r2SCAN+U shifted to the HSE06 gap gives barium iron tantalate in Fm3̄m an onset of direct absorption at 10 per μm of 3.91 eV, a direct absorption at 589 nm of 0.00 per μm and an efficiency of an ideal solar cell 0.5 μm thick by direct absorption of 1.3 %.